Calculated properties

Task: estimate the CCSD(T)//PBE0-D3(BJ) result for the gas-phase reaction ReO3(OiPr) → ReO3H + Me2CO (remark: not checked against measurements).
Answer: Δ‡H at 298 K (one step) 209.4 kJ/mol

Task: estimate the ωB97M(2)//PBE0-D3(BJ) result for the gas-phase reaction Al(CH3CH(CH3)O)Cl2 → AlHCl2 + CH3C(CH3)O (remark: the same calculation in ωB97M-V missed its lab check on main-group barriers; the saddle lies below the separated products).
Answer: one-step enthalpy of activation, 298 K 121.8 kJ/mol